Computed values

[HSE] cubic In2O3, (N_{O} + Ga_{In}) complex, charge +2, spin 1/2, on the In site with 6 O at a mean 2.19 Å, about C1 symmetry, nucleus: In with 6 O at 2.10 to 2.26 Å, 3.15 Å from the atom with the most spin: ¹¹⁵In nuclear quadrupole coupling constant = 193 MHz, η_Q = 0.42, ∫(ρ↑ − ρ↓) dV over the atom's Voronoi cell = 0.006 electrons, atomic s spin population ρ_s (PAW sphere) = 0.002 electrons, local p-channel spin population (PAW-sphere projection) = 0.003 electrons, d contribution to the site's PAW-sphere spin magnetisation = 0.002 electrons